Simulation summary

Calculations on an O atom (bonded to 3 Ga; 2.71 Å from the defect) at interstitial H (charge -1; as a hydroxyl; nearest metals Ga at 2.3 Å, Ga at 2.5 Å, Ga at 2.6 Å, Ga at 2.7 Å and Ga at 2.9 Å) in amorphous In-Ga oxide (In:Ga = 1:5) with HSE06 on r2SCAN geometries (remark: such values missed their lab check; a learned potential made the glass; metals trap two of the electrons, and in HSE06 such forms are almost never as stable as charge +1; includes a lasting rearrangement of the glass) yield a quadrupole coupling C_Q of ¹⁷O of 6.64 MHz. Calculations on an O atom (bonded to 3 In and 1 Ga; 3.10 Å from the defect) at an O vacancy with one H 2.8 Å away (charge -1; as H on metal; the missing O was bonded to 1 In, 1 Ga and 2 Zn; the metals nearest to the vacant site are Ga at 1.5 Å, In at 1.8 Å, Zn at 2.7 Å, Zn at 2.9 Å and Zn at 3.0 Å) in In-Ga-Zn oxide (amorphous, 3:1:2 metal atomic ratio) with LAK on r2SCAN geometries (remark: such values missed their lab check; a learned potential made the glass; it may ionize in a larger cell; metals trap two of the electrons, and in HSE06 such forms are almost never as stable as charge +1) yield a quadrupole coupling C_Q of ¹⁷O of -2.92 MHz. With r²SCAN, we obtain for an O atom (bonded to 1 In and 2 Ga; 2.98 Å from the defect) at interstitial H (charge -1; as a hydroxyl; nearest metals Zn at 2.3 Å, Ga at 2.3 Å, In at 2.5 Å, Ga at 2.8 Å and Ga at 3.0 Å) in In-Ga-Zn oxide (amorphous, 1:4:1 metal atomic ratio) (remark: such values missed their lab check; a learned potential made the glass; metals trap two of the electrons, and in HSE06 such forms are almost never as stable as charge +1) a quadrupole coupling C_Q of ¹⁷O of 4.91 MHz and a field-gradient asymmetry η of 0.43. With HSE06 on r2SCAN geometries, we obtain for an O atom (bonded to 1 Ga and 2 Zn; 2.72 Å from the defect) at an O vacancy holding one H (charge -1; as H on metal; the missing O was bonded to 2 Ga and 1 Zn; nearest metals Ga at 1.8 Å, Ga at 1.8 Å, Zn at 2.4 Å, Zn at 3.0 Å and Zn at 3.3 Å) in amorphous GaZnO_x (Ga/Zn = 1/1) (remark: such values missed their lab check; a learned potential made the glass; metals trap two of the electrons) a quadrupole coupling C_Q of ¹⁷O of 5.49 MHz. With r²SCAN, we obtain for an O atom (bonded to 2 In and 1 Ga; 2.66 Å from the defect) at an O vacancy holding one H (charge -1; as H on metal; the missing O was bonded to 2 In and 1 Ga; nearest metals Ga at 1.8 Å, In at 2.0 Å, In at 2.4 Å, In at 3.4 Å and In at 3.5 Å) in amorphous In-Ga oxide (In:Ga = 2:1) (remark: such values missed their lab check; a learned potential made the glass; it may ionize in a larger cell; metals trap two of the electrons, and in HSE06 such forms are almost never as stable as charge +1; includes a lasting rearrangement of the glass) a quadrupole coupling C_Q of ¹⁷O of 3.86 MHz and a field-gradient asymmetry η of 0.44. Calculations on an O atom (bonded to 2 In and 2 Ga; to 1 In and 2 Ga without the defect; 3.36 Å from the defect) at interstitial H (charge +1; as a hydroxyl; nearest metals Ga at 2.5 Å, In at 2.6 Å, Ga at 2.7 Å, Ga at 2.8 Å and In at 3.2 Å) in amorphous InGaO_x (In/Ga = 1/2) with r²SCAN (remark: such values missed their lab check; a learned potential made the glass) yield a quadrupole coupling C_Q of ¹⁷O of -3.37 MHz and a field-gradient asymmetry η of 0.49. Calculations on an O atom (bonded to 1 In and 3 Zn; 3.36 Å from the defect) at interstitial H (charge -1; as H on metal; nearest metals Zn at 1.7 Å, Zn at 1.9 Å, In at 2.3 Å, Ga at 2.4 Å and Zn at 3.1 Å) in In-Ga-Zn oxide (amorphous, 5:1:3 metal atomic ratio) with HSE06 on r2SCAN geometries (remark: such values missed their lab check; a learned potential made the glass; usually not the lowest form at this charge) yield a quadrupole coupling C_Q of ¹⁷O of 3.90 MHz. With r²SCAN, we obtain for an O atom (bonded to 2 In and 1 Ga; 3.08 Å from the defect) at an O vacancy holding one H (charge -1; as H on metal; the missing O was bonded to 1 In and 2 Ga; nearest metals Ga at 1.6 Å, Ga at 1.6 Å, In at 2.3 Å, In at 3.4 Å and Ga at 3.6 Å) in amorphous InGaO_x (In/Ga = 1/1) (remark: such values missed their lab check; a learned potential made the glass; metals trap two of the electrons, and in HSE06 such forms are almost never as stable as charge +1) a quadrupole coupling C_Q of ¹⁷O of 5.15 MHz and a field-gradient asymmetry η of 0.58. With HSE06 on r2SCAN geometries, we obtain for an O atom (bonded to 2 In and 2 Ga; to 2 Ga and 1 Zn without the defect; 2.22 Å from the defect) at an O vacancy with one H 3.3 Å away (charge -1; as H on metal; the missing O was bonded to 2 Ga and 1 Zn; the metals nearest to the vacant site are Ga at 1.6 Å, In at 2.0 Å, Ga at 2.2 Å, Zn at 3.3 Å and In at 3.7 Å) in In-Ga-Zn oxide (amorphous, 10:1:1 metal atomic ratio) (remark: such values missed their lab check; a learned potential made the glass; it may ionize in a larger cell; metals trap two of the electrons, and in HSE06 such forms are almost never as stable as charge +1; includes a lasting rearrangement of the glass) a quadrupole coupling C_Q of ¹⁷O of 4.13 MHz. With LAK on r2SCAN geometries, we obtain for an O atom (bonded to 2 Ga and 1 Zn; 2.58 Å from the defect) at interstitial H (charge -1; as H on metal; nearest metals Ga at 1.6 Å, Ga at 2.7 Å, Zn at 2.7 Å, Zn at 3.0 Å and Zn at 3.3 Å) in In-Ga-Zn oxide (amorphous, 1:2:1 metal atomic ratio) (remark: such values missed their lab check; a learned potential made the glass; usually not the lowest form at this charge) a quadrupole coupling C_Q of ¹⁷O of 4.36 MHz. With LAK on r2SCAN geometries, we obtain for an O atom (bonded to 4 Zn; 3.11 Å from the defect) at an O vacancy (charge 0; the missing O was bonded to 1 In, 1 Ga and 2 Zn; nearest metals Zn at 1.6 Å, Zn at 1.7 Å, In at 2.2 Å, Ga at 2.4 Å and Zn at 2.8 Å) in In-Ga-Zn oxide (amorphous, 1:3:6 metal atomic ratio) (remark: such values missed their lab check; a learned potential made the glass) a quadrupole coupling C_Q of ¹⁷O of 2.83 MHz. Calculations on an O atom (bonded to 2 Ga and 1 Zn; 2.20 Å from the defect) at interstitial H (charge -1; as a hydroxyl; nearest metals Ga at 2.5 Å, Ga at 2.5 Å, Ga at 2.6 Å, Ga at 3.0 Å and Ga at 3.1 Å) in amorphous GaZnO_x (Ga/Zn = 2/1) with r²SCAN (remark: such values missed their lab check; a learned potential made the glass; metals trap two of the electrons; includes a lasting rearrangement of the glass) yield a quadrupole coupling C_Q of ¹⁷O of 5.50 MHz and a field-gradient asymmetry η of 0.64. Calculations on an O atom (bonded to 2 In and 1 Zn at 1.93 to 2.10 Å) in amorphous InZnO_x (In/Zn = 5/1) (pristine, quenched model 7) with r2SCAN with semicore states (remark: such values missed their lab check; a learned potential made the glass) yield a quadrupole coupling C_Q of ¹⁷O of 4.55 MHz. With r²SCAN, we obtain for an O atom (bonded to 2 Ga and 1 Zn; 3.34 Å from the defect) at an O vacancy (charge +2; the missing O was bonded to 3 Ga; nearest metals Ga at 2.2 Å, Ga at 2.5 Å, Ga at 2.6 Å, Ga at 3.1 Å and Zn at 3.1 Å) in amorphous GaZnO_x (Ga/Zn = 5/1) (remark: such values missed their lab check; a learned potential made the glass) a quadrupole coupling C_Q of ¹⁷O of 5.46 MHz and a field-gradient asymmetry η of 0.59. With HSE06 on r2SCAN geometries, we obtain for an O atom (bonded to 2 In, 1 Ga and 1 Zn; to 1 In, 1 Ga and 1 Zn without the defect; 2.88 Å from the defect) at an O vacancy (charge +2; the missing O was bonded to 2 In and 2 Zn; nearest metals In at 2.0 Å, In at 2.2 Å, Zn at 2.6 Å, Zn at 2.9 Å and Zn at 3.1 Å) in In-Ga-Zn oxide (amorphous, 3:1:1 metal atomic ratio) (remark: such values missed their lab check; a learned potential made the glass; includes a lasting rearrangement of the glass) a quadrupole coupling C_Q of ¹⁷O of 4.63 MHz. Calculations on an O atom (bonded to 1 In, 1 Ga and 1 Zn; to 1 In, 1 Ga and 2 Zn without the defect; 3.39 Å from the defect) at an O vacancy (charge +2; the missing O was bonded to 4 Zn; nearest metals Zn at 2.3 Å, Zn at 2.4 Å, Zn at 2.4 Å, Zn at 3.3 Å and Zn at 3.4 Å) in amorphous InGaZnO4 (a-InGaZnO4) with r²SCAN (remark: such values missed their lab check; a learned potential made the glass) yield a quadrupole coupling C_Q of ¹⁷O of -3.07 MHz and a field-gradient asymmetry η of 0.54. Calculations on an O atom (bonded to 2 In, 1 Ga and 1 Zn; to 3 In, 1 Ga and 1 Zn without the defect; 3.92 Å from the defect) at interstitial H (charge -1; as a hydroxyl; nearest metals Ga at 2.3 Å, Ga at 2.5 Å, In at 2.6 Å, In at 3.1 Å and In at 3.2 Å) in In-Ga-Zn oxide (amorphous, 3:2:1 metal atomic ratio) with HSE06 on r2SCAN geometries (remark: such values missed their lab check; a learned potential made the glass; metals trap two of the electrons, and in HSE06 such forms are almost never as stable as charge +1; includes a lasting rearrangement of the glass) yield a quadrupole coupling C_Q of ¹⁷O of 2.70 MHz. Calculations on an O atom (bonded to 4 In at 2.15 to 2.21 Å) in amorphous In-Ga oxide (In:Ga = 3:1) (defect-free, quenched sample 5) with LAK on r2SCAN geometries (remark: such values missed their lab check; a learned potential made the glass) yield a quadrupole coupling C_Q of ¹⁷O of -1.66 MHz. Calculations on an O atom (bonded to 3 In; 2.80 Å from the defect) at interstitial H (charge -1; as H on metal; nearest metals Ga at 1.6 Å, In at 2.0 Å, Zn at 3.0 Å, Ga at 3.1 Å and In at 3.5 Å) in In-Ga-Zn oxide (amorphous, 2:3:1 metal atomic ratio) with HSE06 on r2SCAN geometries (remark: such values missed their lab check; a learned potential made the glass; usually not the lowest form at this charge; includes a lasting rearrangement of the glass) yield a quadrupole coupling C_Q of ¹⁷O of 4.57 MHz. Calculations on an O atom (bonded to 1 Ga and 3 Zn; 3.95 Å from the defect) at an O vacancy holding one H (charge +1; as H on metal; the missing O was bonded to 1 Ga and 3 Zn; nearest metals Zn at 1.8 Å, Zn at 1.9 Å, Zn at 2.8 Å, Ga at 3.0 Å and Zn at 3.2 Å) in amorphous GaZnO_x (Ga/Zn = 1/2) with LAK on r2SCAN geometries (remark: such values missed their lab check; a learned potential made the glass; includes a lasting rearrangement of the glass) yield a quadrupole coupling C_Q of ¹⁷O of -2.72 MHz. With HSE06 on r2SCAN geometries, we obtain for an O atom (bonded to 2 In and 1 Ga; 2.89 Å from the defect) at an O vacancy with one H 2.4 Å away (charge -1; as H on metal; the missing O was bonded to 1 In, 1 Ga and 2 Zn; the metals nearest to the vacant site are Zn at 1.5 Å, Zn at 1.6 Å, In at 2.0 Å, Ga at 3.0 Å and Ga at 3.6 Å) in In-Ga-Zn oxide (amorphous, 1:1:2 metal atomic ratio) (remark: such values missed their lab check; a learned potential made the glass; it may ionize in a larger cell; metals trap two of the electrons, and in HSE06 such forms are almost never as stable as charge +1; includes a lasting rearrangement of the glass; the sign means little, as η is near 1) a quadrupole coupling C_Q of ¹⁷O of 4.55 MHz. Calculations on an O atom (bonded to 3 In and 1 Zn; 2.50 Å from the defect) at an O vacancy holding two H (charge +2; as one H on metal and a hydroxyl; the missing O was bonded to 1 In and 3 Zn; nearest metals In at 1.9 Å, Zn at 2.2 Å, Zn at 2.2 Å, Zn at 2.3 Å and In at 3.3 Å) in amorphous InZnO_x (In/Zn = 1/3) with HSE06 on r2SCAN geometries (remark: such values missed their lab check; a learned potential made the glass) yield a quadrupole coupling C_Q of ¹⁷O of 3.29 MHz. Calculations on an O atom (bonded to 1 Ga and 3 Zn at 1.87 to 2.13 Å) in In-Ga-Zn oxide (amorphous, 2:1:3 metal atomic ratio) (pristine, quenched model 5) with r2SCAN with semicore states (remark: such values missed their lab check; a learned potential made the glass) yield a quadrupole coupling C_Q of ¹⁷O of -3.09 MHz. Calculations on an O atom (bonded to 1 In and 3 Zn at 1.92 to 2.14 Å) in In-Ga-Zn oxide (amorphous, 5:1:6 metal atomic ratio) (pristine, quenched model 7) with r2SCAN with semicore states (remark: such values missed their lab check; a learned potential made the glass; the sign means little, as η is near 1) yield a quadrupole coupling C_Q of ¹⁷O of -1.93 MHz. With LAK on r2SCAN geometries, we obtain for an O atom (bonded to 4 Zn at 1.90 to 2.12 Å) in amorphous In-Zn oxide (In:Zn = 1:2) (defect-free, quenched sample 4) (remark: such values missed their lab check; a learned potential made the glass) a quadrupole coupling C_Q of ¹⁷O of -2.92 MHz. Calculations on an O atom (bonded to 1 In, 1 Ga and 1 Zn; 3.01 Å from the defect) at interstitial H (charge +1; as a hydroxyl; nearest metals In at 2.6 Å, In at 2.7 Å, Ga at 2.7 Å, In at 2.8 Å and In at 3.0 Å) in In-Ga-Zn oxide (amorphous, 2:1:2 metal atomic ratio) with r²SCAN (remark: such values missed their lab check; a learned potential made the glass; the sign means little, as η is near 1) yield a quadrupole coupling C_Q of ¹⁷O of -3.01 MHz and a field-gradient asymmetry η of 0.95. With LAK on r2SCAN geometries, we obtain for an O atom (bonded to 1 In and 3 Zn; 3.98 Å from the defect) at interstitial H (charge +1; as a hydroxyl; nearest metals Zn at 2.4 Å, Zn at 2.4 Å, Zn at 2.5 Å, Zn at 2.6 Å and Zn at 2.7 Å) in amorphous InZnO_x (In/Zn = 1/5) (remark: such values missed their lab check; a learned potential made the glass; includes a lasting rearrangement of the glass) a quadrupole coupling C_Q of ¹⁷O of -2.85 MHz. With r²SCAN, we obtain for an O atom (bonded to 1 In and 3 Zn; 3.43 Å from the defect) at an O vacancy (charge +2; the missing O was bonded to 3 In and 1 Zn; nearest metals In at 2.3 Å, Zn at 2.4 Å, In at 2.7 Å, In at 2.8 Å and In at 3.0 Å) in amorphous InZnO_x (In/Zn = 2/1) (remark: such values missed their lab check; a learned potential made the glass; includes a lasting rearrangement of the glass) a quadrupole coupling C_Q of ¹⁷O of 1.98 MHz and a field-gradient asymmetry η of 0.59. With LAK on r2SCAN geometries, we obtain for an O atom (bonded to 4 Zn; 3.72 Å from the defect) at interstitial H (charge +1; as a hydroxyl; nearest metals Zn at 2.4 Å, Zn at 2.5 Å, Zn at 2.5 Å, Zn at 2.6 Å and Zn at 2.6 Å) in amorphous GaZnO_x (Ga/Zn = 1/5) (remark: such values missed their lab check; a learned potential made the glass) a quadrupole coupling C_Q of ¹⁷O of 1.92 MHz.